Within DFT-r2SCAN, GdSn2V8SbO28 [P-1] is found to have a density of 3.27 g/cm³, an energy above competing phases of 13 meV/atom and a cohesive energy of 5.65 eV/atom. TiW2Co9 [R-3m] was studied in DFT-r2SCAN, where its density equals 11.56 g/cm³, its energy above competing phases equals 91 meV/atom, its cohesive energy equals 5.24 eV/atom and its states at Fermi level equals 0.41 per eV per atom. WCd7As16 [I222] was studied in r²SCAN+rVV10, where its density equals 6.20 g/cm³, its energy above competing phases equals 152 meV/atom and its cohesive energy equals 2.75 eV/atom. Within DFT-r2SCAN, Zn7B36N36 [Cm] is found to have a density of 2.33 g/cm³, an energy above competing phases of 85 meV/atom, a cohesive energy of 6.31 eV/atom and a states at Fermi level of 0.02 per eV per atom. Ba2HgSe2 [Cmcm] was studied in DFT-r2SCAN, where its density equals 5.82 g/cm³, its energy above competing phases equals 102 meV/atom and its cohesive energy equals 3.73 eV/atom. KPdVO4 [P4/n] was studied in r²SCAN+rVV10, where its density equals 3.70 g/cm³, its energy above competing phases equals 137 meV/atom and its cohesive energy equals 4.97 eV/atom. Within DFT-r2SCAN, BaCa2Zn3Te2O12 [I41/acd] is found to have a density of 5.44 g/cm³, an energy above competing phases of 33 meV/atom and a cohesive energy of 4.51 eV/atom. Within DFT-r2SCAN, NiSeS [Imma] is found to have a density of 5.05 g/cm³, an energy above competing phases of 58 meV/atom, a cohesive energy of 3.70 eV/atom and a states at Fermi level of 0.28 per eV per atom.